Simulation summary

crystal	case	functional	remark	result
H-covered Si(001)-2×1 with unrebonded SB steps	reaction SiHCl3(g) + H* → SiHCl2* + HCl(g) (exchange with a surface group; the two bonds swap partners) at a surface Si atom at a step's edge, 4.73 nm² cell	ωB97M-V//r²SCAN+rVV10 with a CCSD(T) cluster correction	not checked against measurements	activation barrier (from the adsorbed state) 2.66 eV; transition-state energy (relative to the separated reactants) 2.28 eV; reverse barrier (from the adsorbed products) 1.75 eV; overall barrier (largest rise from any state to a later one, desorption included) 2.66 eV
amorphous SiO2 with 4.1 OH per nm²	reaction OH* + pyrrole → NC4H4* + H2O, 1.45 nm² cell	r²SCAN+rVV10	this method missed its lab check on barriers; an approximate top, which may be no true saddle; one patch of a glass that a learned potential made; the adsorbed and transition states count from slightly different forms of the surface; the slab has a lower form	activation barrier (from the adsorbed state) 1.71 eV
Si₀.₅Ge₀.₅(100) surface with OH on the Si atom and H on the Ge atom of every dimer, on alternating sides of the dimer row	etch step (*Ge)2(*GeH)Si(OH) + HBr(g) → (*Ge)2(*GeH)SiBr + H2O(g) (HBr replacing OH), at the Si atom initially bonded to one O (1.66 Å) and three Ge (2.39, 2.39, 2.46 Å), 1.66 Å bond cleaved, 1.22 nm² surface cell	HSE06-D3(BJ)//r²SCAN+rVV10 with a CCSD(T) cluster correction	r2SCAN+rVV10 missed its lab check on barriers; one random arrangement of the alloy	activation barrier (from the adsorbed state) 0.74 eV; transition-state energy (relative to the separated reactants) 0.35 eV; reverse barrier (from the adsorbed products) 1.04 eV